First-principles data

trigonal Cl6RbSbSr (P312, trigonal) by r2SCAN+rVV10 shifted to the HSE06 gap => long-wavelength refractive index 1.79, electronic contribution to the dielectric constant 3.20, refractive index n (λ = 589 nm) 1.85, birefringence Δn at long wavelengths 0.022, 589 nm birefringence 0.026, Abbe's number 19